{"formula": "NaCl-type Al₀.₇₅Sc₀.₂₅N with silicon substituting for 8.33% of the cations and carbon for 8.33% of the anions", "case": "fully relaxed Al₃₂Sc₁₂Si₄C₄N₄₄ supercell, one special quasi-random structure", "xc": "LDA", "remark": "not checked against measurements", "a [Å]": 4.147}
{"formula": "FE-phase HfO₂ (Pca21) with [Y] = 12.5% of cation sites, compensating [V_O] = 3.12% of O sites and the dopants filling consecutive cation c-planes one by one", "case": "uniform switching with interconversion of polar and spacer layers, Hf₂₈Y₄O₆₂ supercell, no external stress", "xc": "HSE06 on r²SCAN+rVV10 geometries", "remark": "a more distorted form of the stress-free polar phase is lower", "calculated electronic band gap (at the transition state) [eV]": 5.32}
{"formula": "amorphous In-Ga-Zn oxide (In:Ga:Zn = 1:1:4)", "case": "Zn atom (bonded to 4 O; 2.46 Å from the defect) at an O vacancy holding one H (charge -1; as H on metal; the missing O was bonded to 1 Ga and 2 Zn; nearest metals Zn at 1.4 Å, Ga at 1.8 Å, Zn at 2.0 Å, Zn at 3.4 Å and In at 3.6 Å)", "xc": "r²SCAN", "remark": "not checked against measurements; a learned potential made the glass; it may ionize in a larger cell; metals trap two of the electrons, and in HSE06 such forms are almost never as stable as charge +1; without the cell's charged background, about 0.2 eV higher per unit of positive charge; with the core hole its sign may differ", "initial-state Zn 1s core-level shift (CLS) from the mean Zn binding energy in the defect-free film [eV]": -0.46, "Zn 1s binding energy shift in the initial-state approximation, relative to the same atom without the defect [eV]": -0.06}
{"formula": "wurtzite gallium nitride", "sg": "P6₃mc", "case": "B_N defect, spin-1/2 defect with q = -1, phonon-electron scattering omitted, mean over crystal directions", "xc": "HSE06 (partly with r²SCAN force constants) + T-matrix and Boltzmann transport", "remark": "the same calculation in r2SCAN missed its lab check on dopants that give free carriers; the defect's scattering is probably a little low; leaves out scattering by the defect's spin or reorientation; the change in the bonds probably reaches beyond the atoms calculated; from a small supercell, whose images affect the defect strongly", "κL at 300 K with 1 × 10¹⁷ defects/cm³ [W m-1 K-1]": 238, "phonon heat conductivity for 1 × 10¹⁸ defects per cubic centimetre at 300 K [W m-1 K-1]": 232, "300 K lattice thermal conductivity at a defect density of 1E19 cm-3 [W m-1 K-1]": 193, "lattice thermal conductivity (LTC) with 1 × 10^20 defects/cm^3 at T = 300 K [W m-1 K-1]": 93.3, "lattice thermal conductivity at 300 K for a defect concentration of 1 × 10²¹ cm⁻³ [W m-1 K-1]": 27.0}